Computed values

* ErCuGe (space group P63mc), (0001) surface, ending in half a plane of Er over Ge: r²SCAN work function 2.35 eV
* Ca2Pd6Ge (space group C2/m), (110) surface, ending in Pd over Ca: r²SCAN work function 3.32 eV
* Al5Pd2Sr(011) (space group Immm, no. 71), terminated by Sr over Al: r²SCAN work function 2.38 eV
* Sb2SrZn(001) (space group Pnma, no. 62), terminated by Sb2SrZn over Sb2SrZn: r2SCAN+rVV10 work function 3.80 eV
* MgN4Zr3(101) (space group I4/mmm, no. 139), terminated by a half layer of MgN over ZrN: r²SCAN work function 2.39 eV
* YbHgPb (space group P63/mmc), (10-10) surface, ending in HgPb over 2 Yb: r²SCAN work function 4.21 eV
* Ni2GeSi (space group Pmn21), (001) surface, ending in Si over Ni: r²SCAN work function 4.52 eV
* L12 InPt3(110), terminated by 2 Pt over PtIn: r²SCAN work function 4.75 eV
* GeRhTm(100) (space group Pnma, no. 62), terminated by Rh over Ge: r²SCAN work function 4.85 eV
* Ba2NiOsO6 (space group Fm-3m), (110) surface, ending in 2 O over Ba2NiOsO2: r²SCAN work function 4.37 eV
* AsIn2Pt8(101) (space group P4/mmm, no. 123), terminated by a half layer of Pt over Pt and Pt: r²SCAN work function 4.92 eV
* B2 FeRh (space group Pm-3m), (100) surface, ending in Fe over Rh: r²SCAN work function 3.57 eV
* CaSi3 (space group I4/mmm), (101) surface, ending in half a plane of Si over Ca: r²SCAN work function 3.91 eV
* Sc4In2O (space group I4/mmm), (101) surface, ending in ScO over Sc: r²SCAN work function 2.51 eV
* Y6C2PSe3 (space group C2/m), (20-1) surface, ending in half a plane of Se over 2 Y: r²SCAN work function 4.81 eV
* ErPdTl(11-21) (space group P-62m, no. 189), terminated by a half layer of Pd over 2 Pd: r²SCAN work function 3.72 eV